First-principles data

## CsCl-type MnV, (110) face, film thickness 11.9 Å
DFT (LDA) results
remark: doubtful
work function: 5.03 eV

## B1 InN, neutral In monovacancy, indium-rich, 32 atoms/cell
DFT-PBE results
remark: doubtful: it includes the strain energy of another functional's geometry
formation energy: 3.30 eV